[Boltzmann equation in r2SCAN+U] nickel metaphosphate (No. 15): wave-like tunneling fraction of the lattice thermal conductivity at 300 K from the Boltzmann transport equation with r2SCAN+U = 18.00 %, mean relative phonon linewidth at 300 K (BTE, r2SCAN+U) = 2.67 %
[r2SCAN+D4] Zn(OH)2 (P212121): highest zone-centre vibrational wavenumber excluding the longitudinal-optical (LO) shift = 3353 1/cm, position of the strongest Raman peak = 3204 1/cm, area of the dominant Raman line normalised to that of the whole spectrum = 48 %
[r2SCAN] Pt5ZnGa2 (Cmmm): theoretical density = 16.67 g/cm3, formation energy with respect to competing phases = 2 meV atom⁻¹, cohesive energy = 5.01 eV per atom, total DOS at the Fermi energy = 0.14 per eV per atom
[r2SCAN] V3B2 (No. 127): smallest principal plasma frequency = 3.65 eV, largest principal plasma frequency = 4.66 eV, intraband plasma frequency for a-axis polarisation = 3.65 eV, ħω_p,b = 3.65 eV, ħω_p,c = 4.66 eV, r.m.s. velocity on the Fermi surface = 4.42 10⁵ m/s
[r2SCAN+D4] Y4As3 (No. 166): bulk modulus = 66 GPa
[r2SCAN+rVV10] CdIn3AsTe4 (No. 1): calculated VBM–CBM gap = 1.0 eV
[HSE06] silicon dicarbodiimide (No. 224): calculated direct gap E_g^dir = 5.57 eV, theoretical density = 1.23 g/cm3, formation energy with respect to competing phases = 235 meV atom⁻¹
[r2SCAN] Ta4GaSi(3 1 2) slab (No. 97): specific surface energy = 2.7 J/m2
[phonons at Γ and the response to a field (r2SCAN)] ScVNi2Sn2 (No. 160): static dielectric constant used in AMSET = 31.2, effective PO phonon energy ħω_PO = 32 meV
[r2SCAN] Cu2NiO3 (No. 139): magnetic moment = 0.0 μ_B/atom
[r2SCAN+rVV10] Cs2Cu2ZrS4 (No. 21): G = 23 GPa, elastic modulus (E) = 57 GPa
[r2SCAN+rVV10] AgCuHgGeS4 (I-4): bulk modulus = 71 GPa
[r2SCAN+D4] TaSe5 (No. 63): luminous transmittance in daylight (10 nm film) = 57 %, width of the hyperbolic energy window = 0.13 eV, CIE 1976 a,b chroma = 9, perceptual lightness L* = 67, colour coordinate a* = 3, b* = 8
[r2SCAN+U+rVV10] Mg2NiWO6 (No. 146): volume = 10 Å³/atom
[HSE06] NdBiO3 (No. 161): volume = 18 Å³/atom
[r2SCAN+U] Ag2V2O7 (P-1): bulk modulus = 55 GPa